Calculated properties

TiPdSi2 [P21/m] / PET-MAD-S 1.6 (machine-learned potential) / volume per atom 14.9 Å3/atom